{"compound": "MgZn3Te4", "space_group": "I-42m", "method": "r2SCAN+rVV10", "binding energy of a hydrogen-like donor [meV]": 22.4, "orbital radius of a hydrogen-like donor [Å]": 33.8, "static permittivity that screens a point charge": 9.5}
{"compound": "Cd3ZnS4", "space_group": "P-43m", "method": "DFT-r2SCAN", "binding energy of a hydrogen-like donor [meV]": 29.9, "orbital radius of a hydrogen-like donor [Å]": 26.6, "static permittivity that screens a point charge": 9.0}
{"compound": "chalcopyrite BeSnP2", "method": "DFT-r2SCAN", "binding energy of a hydrogen-like donor [meV]": 44.3, "orbital radius of a hydrogen-like donor [Å]": 13.2, "static permittivity that screens a point charge": 11.8}
{"compound": "YSbS3", "space_group": "P21/c", "method": "r2SCAN+rVV10", "binding energy of a hydrogen-like donor [meV]": 84.0, "orbital radius of a hydrogen-like donor [Å]": 6.8, "static permittivity that screens a point charge": 12.4}
{"compound": "CsKSnS3", "space_group": "C2/m", "method": "DFT-r2SCAN", "binding energy of a hydrogen-like donor [meV]": 140.3, "orbital radius of a hydrogen-like donor [Å]": 6.6, "static permittivity that screens a point charge": 8.9}
{"compound": "K2P", "space_group": "R-3m", "method": "DFT-r2SCAN", "binding energy of a hydrogen-like donor [meV]": 46.5, "orbital radius of a hydrogen-like donor [Å]": 15.6, "static permittivity that screens a point charge": 10.0}
{"compound": "Zn2AuAlS4", "space_group": "I-42m", "method": "DFT-PBEsol", "binding energy of a hydrogen-like donor [meV]": 23.2, "orbital radius of a hydrogen-like donor [Å]": 30.7, "static permittivity that screens a point charge": 10.1}
{"compound": "CaGe2O5", "space_group": "P-1", "method": "DFT-r2SCAN", "binding energy of a hydrogen-like donor [meV]": 51.2, "orbital radius of a hydrogen-like donor [Å]": 12.4, "static permittivity that screens a point charge": 11.3}
{"compound": "Na2MgBr2Cl2", "space_group": "Cmmm", "method": "r2SCAN+rVV10", "binding energy of a hydrogen-like donor [meV]": 247.0, "orbital radius of a hydrogen-like donor [Å]": 6.1, "static permittivity that screens a point charge": 5.1}
{"compound": "Y3GaO6", "space_group": "Cmc21", "method": "DFT-r2SCAN", "binding energy of a hydrogen-like donor [meV]": 48.3, "orbital radius of a hydrogen-like donor [Å]": 11.0, "static permittivity that screens a point charge": 13.5}
{"compound": "Zn3SeS2", "space_group": "Cc", "method": "DFT-r2SCAN", "binding energy of a hydrogen-like donor [meV]": 31.6, "orbital radius of a hydrogen-like donor [Å]": 25.5, "static permittivity that screens a point charge": 8.9}
{"compound": "Na2ZnSe2", "space_group": "Ibam", "method": "r2SCAN+rVV10", "binding energy of a hydrogen-like donor [meV]": 35.6, "orbital radius of a hydrogen-like donor [Å]": 20.5, "static permittivity that screens a point charge": 9.9}
{"compound": "MgZn3S4", "space_group": "P-43m", "method": "DFT-r2SCAN", "binding energy of a hydrogen-like donor [meV]": 51.0, "orbital radius of a hydrogen-like donor [Å]": 17.7, "static permittivity that screens a point charge": 8.0}
{"compound": "In2Ga4O9", "space_group": "P-3c1", "method": "DFT-r2SCAN", "binding energy of a hydrogen-like donor [meV]": 17.1, "orbital radius of a hydrogen-like donor [Å]": 28.8, "static permittivity that screens a point charge": 14.6}
{"compound": "Ag2InGaTe2Se2", "space_group": "C2", "method": "r2SCAN+rVV10", "binding energy of a hydrogen-like donor [meV]": 7.7, "orbital radius of a hydrogen-like donor [Å]": 80.1, "static permittivity that screens a point charge": 11.7}
{"compound": "Ag2In2SiS6", "space_group": "Cc", "method": "DFT-r2SCAN", "binding energy of a hydrogen-like donor [meV]": 38.6, "orbital radius of a hydrogen-like donor [Å]": 19.1, "static permittivity that screens a point charge": 9.9}